First-principles data

We ran HSE06 on TiSi2O6 (C222) and found that its computed band gap is 5.97 eV.
We ran HSE06@PBE on Bi2Ca2Ba (#164) and found that its computed band gap is 1.60 eV.
As measured, LuLaO3 (perovskite, Pnma) at ambient pressure has an optical gap of 5.6 eV. We ran GW (G0W0@PBE) on LuLaO3 (#156) (at 8 GPa) (remark: doubtful: the result may have an error that comes from the set-up or the analysis) and found that its computed band gap is 4.48 eV.
When SnSi4C5 (#156) ((0001) biaxial strain, ε = +0.75%) is calculated with HSE06@PBE, the computed band gap is 1.80 eV.
When a sheet of InSe is calculated with LDA, the computed band gap is 1.67 eV.
When W2SeTe3 (P3m1) (at 2 GPa) is calculated with rev-vdW-DF2, the computed band gap is 0.62 eV.
We ran PBEsol on W2GeSi3 (#38) ((100) biaxial strain, ε = +1.5%) and found that its computed band gap is 0.00 eV.
We ran HSE06@PBE on AlGaAsSb (#160) (+2% (0001) biaxial strain, out-of-plane dimension fixed) and found that its computed band gap is 0.63 eV.
When YLaO3 (#156) is calculated with GW (G0W0@PBE), the computed band gap is 5.69 eV.
We ran PBEsol on Mo3ZrCr4N8 (#8) (-1.2% strain applied along the [010] axis) and found that its computed band gap is 0.00 eV.
We ran LAK on ZrWN2 (P-6) and found that its computed band gap is 0.00 eV.
When a sheet of BiSbSeTe2 is calculated with PBE0@PBE, the computed band gap is 1.69 eV.